First-principles data

According to binary-encounter-Bethe (BEB) theory on G0W0 levels//ωB97X-D3(BJ), gaseous Ru(C4H6)(CO) (name: (butadiene)(carbonyl)ruthenium) (remark: not checked against measurements) has a maximum of the total ionization cross section σ_ion(E) for electron collisions of 21.2 Å² and an energy of the electron-impact ionisation cross-section maximum of 74 eV.
At the binary-encounter-Bethe (BEB) theory on G0W0 levels//ωB97X-D3(BJ) level, gaseous ZrCp2Cl (name: chlorobis(cyclopentadienyl)zirconium) (remark: not checked against measurements) shows a maximum of the total ionization cross section σ_ion(E) for electron collisions of 33.1 Å² and an energy of the electron-impact ionisation cross-section maximum of 69 eV.